First-principles data

Q: What does r2SCAN give for Ga substituting for Al (4-fold site) in Ba5Al5Sn (P-6m2) (1 in 20)?
A: The density of states within about 0.4 eV of the Fermi level is 0.352 states/eV per atom.

Q: What does r2SCAN give for Mo6CoPt (P4/mmm)?
A: The density of states within about 0.4 eV of the Fermi level is 0.973 states/eV per atom.

Q: What does HSE06 give for V_{Al}× in tetragonal ZnGa₈Al₂ (P4/mmm) (calculated in a cell of 33 atoms)?
A: The density of states within about 0.4 eV of the Fermi level is 0.341 states/eV per atom.

Q: What does r2SCAN give for Sn substituting for Sc in rock-salt ScS (Fm-3m) (1 in 16)?
A: The density of states within about 0.4 eV of the Fermi level is 0.493 states/eV per atom.